formula	case	theory	remark	sum of the two in-plane components of the infrared intensity per cell [km/mol]
alpha-cristobalite SiO₂ (101) surface carrying 4.9 × 10¹⁴ single silanols/cm²	band of the Si-O stretch of OH bonded to Si (mixed with the motion of the slab's own bonds; bend of OH bonded to Si; the higher in wavenumber of 2 such; 6 modes per cell) at the reacting site after the step Zr-O-H* + HfCl4 → Zr-O-HfCl3* + HCl (earlier: ZrCl4 binds at O-H and loses Cl as HCl, then H2O replaces the grafted group's Cl with OH, releasing HCl (three times)), 1.6 nm² surface cell	PBEsol	not checked against measurements; the product may have lower forms; rough, from few k-points	310